Simulation summary

CaZn₄Se₅ (space group P3m1) / HSE06 / calculated minimum direct band gap 0.72 eV / calculated band gap including spin-orbit coupling 0.59 eV / density 4.78 g/cc / formation energy ΔEcp relative to the most competing phases 83 meV atom⁻¹
NbW₄ (space group C2/m) / r²SCAN / bandwidth of hyperbolic dispersion 0.00 eV / chroma C* 3 / CIE L* 79 / a* (redness/greenness) 2 / yellowness (b*) 2 / plasma energy (minimum over polarisation directions) 6.99 eV
NiGa₅ (space group I4/mcm) / PBEsol / K0 91 GPa
Zn₂VN₃ (space group Cmc2₁) / r²SCAN+rVV10 / rigidity modulus 66 GPa / E 176 GPa
La₂SbO (space group P4/nmm) / the bands' velocities (r²SCAN, with PBEsol's spin-orbit correction) / plasma energy ħω_p calculated with r2SCAN, including any SOC shift 3.22 eV
manganese orthotellurate (space group R3̄) / r²SCAN (remark: without scattering by spins) / aa component of the lattice thermal conductivity tensor at room temperature (BTE with r2SCAN force constants) 3.56 W/mK / component of the lattice thermal conductivity tensor along b at room temperature (DFT-r2SCAN, BTE) 3.56 W/mK / r2SCAN BTE lattice thermal conductivity along c at room temperature 2.97 W/mK / Tr(κL)/3 of the isotopically pure material at room temperature (BTE, r2SCAN functional) 3.37 W/mK / LTC in the direction of easiest heat flow at room temperature from the phonon Boltzmann equation at the r2SCAN level 3.56 W/mK
Ca₂Ru₃Ir₂B₄ (space group Fmmm) / r²SCAN / rigidity modulus 83 GPa / E 216 GPa
Ga₄SiSb₂Te (space group I4̄2m) / HSE06+D3 / magnetic moment per atom 0.00 μ_B/atom
Sc4Rh7Ge6 (space group Im-3m) / r²SCAN / ΔEf -0.98 eV/atom
HfTiC2 (space group R-3m) / the Boltzmann equation for a metal (on r²SCAN's electron-phonon coupling, with PBEsol's spin-orbit correction) / electron MFP at room temperature (r²SCAN, incl. SOC correction if any) 20.5 nm / phonon contribution to the electrical resistivity at room temperature 14.81 μΩ cm / ρ(300 K) for 8 nm × 8 nm wire (r2SCAN, SOC-corrected where applicable) 47.1 μΩ cm / Drude relaxation time at room temperature (r2SCAN, with any spin-orbit correction) 25.2 fs / r2SCAN electrical resistivity anisotropy ratio (max/min, including any SOC correction) 1.06 / lowest principal value of ρe-ph at room temperature from r2SCAN with any correction for spin-orbit interaction 14.23 μΩ cm
CuFe₂Ti₃(PO₄)₆ (space group P1) / r²SCAN+U (remark: the magnetic order is undecided) / magnetic moment per atom 0.19 μ_B/atom
orthorhombic strontium bismuth tantalate (space group Cmc2₁) / r²SCAN / K0 87 GPa
SrHgBr₄ (space group I4₁/a) / HSE06 / calculated bandgap 3.26 eV
Ba₄Ta₆O₁₉ (space group I23) / r²SCAN+rVV10 / average volume per atom 15.1 A^3/atom
MgMn₂Ga₂O₈ (space group Imm2) / r²SCAN+U / magnetic moment per atom 0.00 μ_B/atom
BeZnSn₂As₄ (space group I4̄) / HSE06 / calculated bandgap 1.16 eV
wurtzite GaN (space group P63mc) / the Bethe-Salpeter equation for an X-ray absorption spectrum (on r²SCAN's bands) / σ_abs at the first N K-edge XAS peak (BSE) 3.17 Mb
HgGa₄As₄Se (space group R3m) / HSE06+D3 / average volume per atom 23.1 A^3/atom
cuprous oxide (space group Pn3̄m) / HSE06 / calculated bandgap 2.03 eV; vs experimental value: band gap 2.16 eV
Na₂InAlTe₄(100) (space group I4̄) / r²SCAN / surface energy σ 0.36 J/m^2
Co₇Ir (space group Fm3̄m) / r²SCAN / ΔEf 0.01 eV/atom
potassium metaarsenate (space group P2₁2₁2₁) / r²SCAN / ΔEf -1.66 eV/atom
Ba₂Lu₂O₅ (space group Ima2) / r²SCANh / magnetic moment per atom 0.00 μ_B/atom
FeRh₄Si₂ (space group R3̄m) / r²SCAN / average volume per atom 13.6 A^3/atom
Hf₂ZnN (space group P6₃/mmc), gap: HSE06 / an index that was given by hand (remark: with an index that was given by hand) / mask's best-focus shift between two pitches 9.2 nm / thickness for OD 3 at 193 nm 70 nm / photomask dense-line image contrast 95.4 % / real part of the film's complex refractive index at 193 nm 1.33 / film k at 193 nm 1.57
CeOs₄B₄ (space group P4₂/n) / r²SCAN / density 13.76 g/cc / formation energy ΔEcp relative to the most competing phases -53 meV atom⁻¹ / atomization energy per atom 7.27 eV/atom / electronic DOS g(EF) 0.00 per eV per atom
Cu₂SiTe₃ (space group Cmc2₁) / r²SCAN+rVV10 / rigidity modulus 29 GPa / E 74 GPa
Mg₃Ag₂ (space group I4/mmm) / r²SCAN / density 5.12 g/cc / formation energy ΔEcp relative to the most competing phases 6 meV atom⁻¹ / atomization energy per atom 2.35 eV/atom / electronic DOS g(EF) 0.26 per eV per atom
Ni₃Au₄ (space group I4/mmm) / r²SCAN / average volume per atom 14.5 A^3/atom
BiSbTe (space group Pnma) / HSE06 / ΔEf -0.08 eV/atom
CaCu5-type YCu₅ / r²SCAN, for the best-conducting or the mean polarisation (remark: above a zero of ε1 at 3.98 eV that is too damped to count) / lowest plasmon excitation energy (polarization-averaged or polarized along the best-conducting direction) 12.59 eV
Hg₂ReO₅ (space group P1̄) / r²SCAN+rVV10 / average volume per atom 17.3 A^3/atom